Q: What does PBE+D3(BJ) give for InAlO2 (space group P4/mmm)?
A: The ρ_calc is 5.063 g cm⁻³, the mean nearest-neighbour distance is 2.069 Å, the lattice parameter a is 3.640 Å, the lattice parameter c is 4.301 Å and the average nearest-neighbor distance at the 8-coordinate In site is 2.817 Å.

Q: What does PBEsol give for MgCdZnO3 (space group #8) ((001) plane strained biaxially by +1.5%) (remark: doubtful)?
A: The direction-averaged hole mass mh (harmonic mean) is 0.608 m_0.

Q: What does LDA give for YScGaN3 (space group P3m1)?
A: The formation energy from the elements is -1.51 eV/atom.

Task: estimate the LDA result for ordered Ga0.5Al0.5P (space group #160) (-4.5% biaxial strain parallel to (0001), zero out-of-plane strain).
Answer: E(ε) − E(0) 58.12 meV atom⁻¹ and mean in-plane normal stress in the tension-positive convention -11.15 GPa

Q: What does PBEsol give for ordered Mn3Sn0.5Ge0.5C (space group #123)?
A: The density of states within about 0.2 eV of the Fermi energy is 0.725 states/eV per atom, the spin polarization around the Fermi energy is -39.46 % and the largest atomic spin magnetic moment is 1.066 Bohr magnetons.

Q: What does PBEsol give for AuLi3Se2 (space group #67)?
A: The conduction-band effective mass is 0.41 m_0.

Task: estimate the r2SCAN result for SnSSe (space group P63mc) (on the lattice of WSSe).
Answer: density of states within about 0.2 eV of the Fermi energy 0.489 states/eV per atom

Task: estimate the PBE result for YLuF6 (space group #10).
Answer: cell volume per atom 14.6 Å³ per atom

Q: What does HSE06@PBE give for KZnP (space group P63/mmc) (-1% biaxial strain in the (0001) plane)?
A: The calculated minimum direct band gap is 1.677 eV.

Q: What does PET-OMAD-S (machine-learned potential) give for Mg2ZnO3 (space group #164) (-1% strain applied along the [0001] axis)?
A: The cell volume per atom is 9.4 Å³ per atom.

Q: What does PBE give for Dy3CoAlS7 (space group #173)?
A: The lattice parameter a is 9.511 Å and the lattice parameter c is 6.157 Å.

Task: estimate the PBE result for BN (space group #42) (remark: doubtful: it includes the strain energy of another functional's geometry).
Answer: energy relative to the P63/mmc phase -0.36 meV atom⁻¹

Q: What does rev-vdW-DF2 give for MnPtBi (space group P42/mmc)?
A: The density of states within about 0.2 eV of the Fermi energy is 0.521 states/eV per atom, the spin polarization around the Fermi energy is -22.16 % and the largest atomic spin magnetic moment is 4.022 Bohr magnetons.

Task: estimate the PET-OMat-S (machine-learned potential) result for Pt3Co2Al5 (space group #12).
Answer: cell volume per atom 13.6 Å³ per atom

Task: estimate the optB88-vdW result for ordered GaSe0.5S0.5 (space group #156) (P3m1 chemical order, 33% hetero-pairs) (remark: doubtful: it includes the strain energy of another functional's geometry).
Answer: energy relative to the P-6m2 ordering with 33% unlike pairs -0.385 meV atom⁻¹

Q: What does PBE give for Al8C3Si3 (space group #8) (+2% biaxial strain parallel to (001), zero out-of-plane strain) (remark: doubtful)?
A: The E(ε) − E(0) is 8.384 meV atom⁻¹.

Q: What does PBEsol give for TaSnSi (space group #153) (with the lattice vectors of TaGeSi)?
A: The mean nearest-neighbour distance is 2.611 Å and the average nearest-neighbor distance at the 10-coordinate Sn site is 2.732 Å.

Q: What does PW91 give for KLiTaNbO6 (space group R3)?
A: The conduction-band effective mass is 0.73 m_0.

Task: estimate the LDA result for gamma-VH2 (space group Fm-3m).
Answer: calculated band gap 0.00 eV

Q: What does mBJ give for InHF2 (space group #123)?
A: The calculated band gap is 4.86 eV.

Task: estimate the PBEsol+U result for Pb2SnTiO6 (space group #99) (remark: doubtful: it includes the strain energy of another functional's geometry).
Answer: energy relative to the P4/mmm phase -13.41 meV atom⁻¹

Task: estimate the PBE+U result for VSnO4 (space group #65) (shear strain of +3.6% between the [100] and [001] directions).
Answer: largest atomic spin magnetic moment 1.032 Bohr magnetons

Q: What does PBE+U give for SrIrO3 (space group #221) (with the lattice vectors of SrCoO3)?
A: The density of states within about 0.2 eV of the Fermi energy is 0.563 states/eV per atom.

Q: What does PBE give for ordered Ge0.2Si0.8 (space group #8)?
A: The lattice parameter a is 12.96 Å, the b-axis lattice constant is 3.911 Å, the lattice parameter c is 9.573 Å, the ρ_calc is 2.909 g cm⁻³, the mean nearest-neighbour distance is 2.379 Å and the conventional-cell β is 119.5 deg.